Simulation summary

When substitutional arsenic on the selenium site in B1 lead selenide is calculated with r2SCAN+rVV10 with HSE06 band edges, the transition level ε(-1/0) measured from the VBM is 0.00 eV and the transition level ε(-1/0) measured down from the CBM is 0.72 eV.
We ran r2SCAN with HSE06 band edges on Bi vacancy in SrBi2Ta2O9 [Aea2] (remark: By its imaginary polar vibration the perfect crystal would distort at 0 K, and these numbers are for the undistorted form) and found that its transition level ε(+1/+2) measured from the VBM is 0.97 eV, its transition level ε(+1/+2) measured down from the CBM is 2.72 eV, its transition level ε(-3/+1) measured from the VBM is 1.58 eV and its transition level ε(-3/+1) measured down from the CBM is 2.12 eV.
When a pair made of substitutional scandium on the zirconium site and substitutional tantalum on the zirconium site in baddeleyite (zirconia) is calculated with DFT-HSE06, the transition level ε(+1/+2) measured from the VBM is 0.29 eV, the transition level ε(+1/+2) measured down from the CBM is 4.92 eV, the transition level ε(0/+1) measured from the VBM is 0.38 eV, the transition level ε(0/+1) measured down from the CBM is 4.83 eV, the transition level ε(-1/0) measured from the VBM is 4.77 eV and the transition level ε(-1/0) measured down from the CBM is 0.44 eV.
We ran DFT-HSE06 on substitutional iron on the magnesium site in As$_4$CdMgSi$_2$ [I$\bar{4}$, No. 82] and found that its transition level ε(-1/0) measured from the VBM is 1.70 eV and its transition level ε(-1/0) measured down from the CBM is 0.19 eV.